Simulation summary

hexagonal silicon carbide (SiC) (space group P6_3mc), interstitial He at the core of the basal 30° Shockley partial dislocation with Si core atoms, 4H polytype, Burgers vector 1/3⟨1-100⟩, line along ⟨11-20⟩, glide plane (0001), core structure: glide set, with its core atoms paired along the line, one defect per 12.3 Å of line
functional: dielectric-dependent r2SCAN hybrid on r2SCAN geometries
remark: the same calculation in r2SCAN missed its lab check in Si
binding energy to the dislocation in charge state 0 (positive = attractive): 0.62 eV

Si (space group Fd-3m), Tl on Si's site at the 90° Shockley partial, Burgers vector 1/6⟨112⟩, line along ⟨110⟩, glide plane (111), core structure: glide set, with the double-period reconstruction, one defect per 15.4 Å of line
functional: r²SCAN
remark: this method missed its lab check
binding energy to the dislocation in charge state -1 (positive = attractive): 0.77 eV
binding energy to the dislocation in charge state 0 (positive = attractive): 0.74 eV